With r²SCAN+rVV10, we obtain for the reaction Ru(tmm)(CO)3 → Ru(tmm)(CO)2* + CO (Ru(tmm)(CO)3 = tricarbonyl(trimethylenemethane)ruthenium) at a full inhibitor layer of 2,2,6,6-tetramethyl-3,5-heptanedione (enol) (bound by Hthd + OH* → C11H19O2* + H2O; 1.4 per nm²) on a-SiO2 with a surface OH coverage of 4.1 per nm² (1.45 nm² cell) (remark: an unconfirmed saddle; one patch of a glass that a learned potential made; the reference layer relaxed to a lower form; the slab has a lower form) a partial charge of the reacting O atom at the transition state from Bader analysis of -1.47 e, a partial charge of the reacting Ru atom at the transition state from Bader analysis of 0.86 e and a partial charge of the reacting C atom at the transition state from Bader analysis of 1.19 e.
Calculations on the reaction O-H* + MoCl5 → O-MoCl4* + HCl at a full inhibitor layer of 1,2,4-triazole (bound by triazole + OH* → C2H2N3* + H2O; 2.7 per nm²) on a-Al2O3 with a surface OH coverage of 7.2 per nm² (1.11 nm² cell) with r²SCAN+rVV10 (remark: one patch of a glass that a learned potential made; the slab has a lower form) yield a partial charge of the reacting O atom at the transition state from Bader analysis of -1.22 e, a partial charge of the reacting H atom at the transition state from Bader analysis of 0.51 e, a partial charge of the reacting Mo atom at the transition state from Bader analysis of 2.20 e and a partial charge of the reacting Cl atom at the transition state from Bader analysis of -0.52 e.